Computed values

Crystal & Case & Functional & Remark & E$_{segr}$ vs the same defect in bulk MoSi$_2$ (<0 = bound) [eV] \\
\hline
diffusion of the pair of substitutional S and a vacancy on Si sites along the coincidence interface of tetragonal MoSi2(110) with TiN(001) & 6:12 heterointerface supercell, azimuthal angle 1.7°, misfit strain of 2.7% and -3.8% accommodated in TiN & DFT (r2SCAN) & this method missed its lab check; an idealized interface & -2.27 \\
diffusion of the Si vacancy along the coincidence interface of tetragonal MoSi2(110) with Ta-terminated WC-type TaN(0001) & matched at 4:9 surface cells, rotated by 0.1°, TaN strained by 2.8% and 2.5% & DFT (r2SCAN) & this method missed its lab check; an idealized interface & -1.43 \\
diffusion of the interstitial C along the coincidence interface of tetragonal MoSi2(110) with Si-terminated 3C-SiC(111) & 4:9 heterointerface supercell, azimuthal angle 0.1°, misfit strain of -2% and -2.3% accommodated in SiC & RPBE & the same calculation in r2SCAN missed its lab check; an idealized interface & -4.14 \\